Computed values

In6 cluster adsorbed on Si(111) with 1 ML H (H to top Si atom ratio of 1:1), most stable configuration found, no reaction with the surface by GGA-PBEsol (remark: the same calculation in r2SCAN+rVV10 missed its lab check; a larger cell may hold a lower, longer shape; rests on an intact structure that is metastable against reacting with the surface; a cluster reacted with the surface in this method; the flat form may be barely stable, or a saddle) → energy to remove one atom from the cluster as an isolated adatom 1.57 eV, dissociation energy into adsorbed 4-atom and 2-atom clusters 2.25 eV, dissociation energy into adsorbed 3-atom and 3-atom clusters 2.50 eV
Ir_3/ML-WS₂ (ML = monolayer), most stable configuration found, no reaction with the surface by rev-vdW-DF2 (remark: the same calculation in r2SCAN+rVV10 missed its lab check; rests on an intact structure that is metastable against reacting with the surface) → energy to remove one atom from the cluster as an isolated adatom 2.56 eV
6-atom Ru cluster on the bare α-MoO₃(010) surface, most stable configuration found, no reaction with the surface by rev-vdW-DF2 (remark: the same calculation in r2SCAN+rVV10 missed its lab check; may include a change of the surface itself; an atom lies within the surface) → energy to remove one atom from the cluster as an isolated adatom 1.36 eV
Ta_4 cluster adsorbed on the α-cristobalite SiO₂(101) surface at a coverage of 4.9 single silanols/nm², most stable configuration found, no reaction with the surface by r2SCAN+rVV10 (remark: this method missed its lab check; may include a change of the surface itself; rests on an intact structure that is metastable against reacting with the surface) → energy to remove one atom from the cluster as an isolated adatom 4.99 eV
3-atom Cu cluster on bare Ti-terminated TiN(111), most stable configuration found, no reaction with the surface by RPBE (remark: the same calculation in r2SCAN+rVV10 missed its lab check; the program warned about an electronic state; the slab's magnetism may be an artefact) → energy to remove one atom from the cluster as an isolated adatom 0.23 eV
4-atom Cu cluster on bare Si0.5Ge0.5(100), with buckled dimers (p(2×2)), most stable configuration found, no reaction with the surface by rev-vdW-DF2 (remark: the same calculation in r2SCAN+rVV10 missed its lab check; may include a change of the surface itself; an atom lies within the surface) → energy to remove one atom from the cluster as an isolated adatom 0.86 eV
cluster of 6 molybdenum atoms on an octahedrally coordinated (1T) SnS₂ monolayer, most stable configuration found, no reaction with the surface by rev-vdW-DF2 (remark: the same calculation in r2SCAN+rVV10 missed its lab check; a much lower form may have been missed; a larger cell may hold a lower, longer shape; rests on an intact structure that is metastable against reacting with the surface; the program warned about an electronic state; a cluster reacted with the surface in this method; the flat form isn't level) → energy to remove one atom from the cluster as an isolated adatom 1.02 eV
cluster of 4 copper atoms on an octahedrally coordinated (1T) PtSe₂ monolayer, most stable configuration found, no reaction with the surface by r2SCAN+rVV10 (remark: this method missed its lab check; rests on an intact structure that is metastable against reacting with the surface) → energy to remove one atom from the cluster as an isolated adatom 0.87 eV
a 3-atom Pt cluster on bare ZrN(100), lowest form found, unreacted with the surface by r2SCAN+rVV10 (remark: this method missed its lab check; the program warned about an electronic state) → energy to remove one atom from the cluster as an isolated adatom 0.70 eV